Calculated properties

Na3CeF7 (space group Cm, monoclinic) / DFT (r2SCAN) / volume 14.9 Å³/atom
TiVMnCo (space group F-43m, cubic) / DFT (r2SCAN) / formation energy per atom -0.18 eV atom⁻¹
WRh6Zn5 (space group Cmmm, orthorhombic) / DFT (r2SCAN) / tungsten 5d density of states at the Fermi energy per eV per tungsten atom 0.48 / rhodium 4d density of states at the Fermi energy per eV per rhodium atom 0.48 / zinc 3d density of states at the Fermi energy per eV per zinc atom 0.015
Na2MgGaF7 (space group Imma, orthorhombic) / r²SCAN shifted to the HSE06 gap / optical absorption edge at 1 μm⁻¹ (direct transitions only) 8.60 eV / computed energy difference ΔE (absorption onset minus band gap) 0.26 eV / optical absorption edge at 10 μm⁻¹ (direct transitions only) 9.13 eV / 589 nm absorption coefficient due to k-conserving transitions 0.00 per μm / theoretical maximum power conversion efficiency of a 0.5 μm thick solar cell from direct absorption 0.0 %
CH3NH3AsO2·H2O (space group P21, monoclinic) / hybrid DFT (HSE06) / computed E_g (direct) 5.33 eV / computed E_g^SOC 5.13 eV
Sc4TaN5 (space group Immm, orthorhombic) / DFT (r2SCAN) / B_0 242 GPa
Ba4Bi3SbO12 (space group C2/m, monoclinic) / hybrid DFT (HSE06) / computed VBM–CBM gap 1.45 eV
Ag5CuBr8 (space group I-4) / r²SCAN+rVV10 / first-neighbor distance r(Cu–Br) 2.42 angstrom / first-neighbor distance r(Ag–Br) 2.71 angstrom
Mg2In3VS8 (space group R-3m, rhombohedral) / hybrid DFT (HSE06) / computed VBM–CBM gap 2.06 eV
TaV2Au2 (space group I4/mmm, tetragonal) / DFT (r2SCAN) / volume-specific absorption cross-section σ_abs/V of a small sphere in H₂O (400–700 nm) 11 μm²/μm³ / volume-specific absorption cross-section σ_abs/V of a small sphere in H₂O (700–1350 nm) 4.2 μm²/μm³
YNiGe3 (space group I4mm, tetragonal) / DFT (r2SCAN) / volume 17.8 Å³/atom
NbPt6Cu (space group P4/mmm, tetragonal) / DFT (r2SCAN) (remark: metallic, and in good metals electrons carry most of the heat) / B/G ratio 2.82 / longitudinal sound velocity v_L 4.53 km s⁻¹ / transverse sound velocity 2.22 km s⁻¹ / average elastic wave velocity v_m 2.50 km s⁻¹ / θ_Debye 301 K / minimum lattice thermal conductivity 0.82 W/(m·K)
Tl2Ni3PtS6 (space group P-3m1, trigonal) / hybrid DFT (HSE06) / computed E_g (direct) 1.88 eV / computed E_g^SOC 1.53 eV / computed lowest direct bandgap including spin-orbit interaction 1.89 eV
Y2RhIr3Si4 (space group P-4m2, tetragonal), 193Ir nuclear gamma resonance (NGR) spectrum / DFT (r2SCAN) / mean IS (vs. metallic Ir) 1.01 mm/s
lead(II) selenide (space group P63mc, hexagonal) / r²SCAN+rVV10 / hole eff. mass (ab plane) 0.45 m0 / hole effective mass along the c axis 0.18 m0; vs measured: PbSe (Fm-3m): hole mass 0.34 m_e (300 K), hole mass 0.34 m_e (weighted average)
YRhAl (space group Pnma) / DFT (r2SCAN) / density of states at the Fermi level 0.55 per eV per atom